Compound  Case  Functional  Remark  Back-bond strength as mean ICOHP before modification, Al–Al bonds that stay intact at surface Al bonding to 1 added H [eV]  avg. ICOHP (Al–Al back bonds, intact), after modification, surface Al bound to 1 added H [eV]
initially bare Al(110), after adsorbing 26.7 H per nm²  0.90 nm² cell  r2SCAN+rVV10  a rebuilt layer, which a real surface needn't reach; from a provisional projection  -1.66  -2.13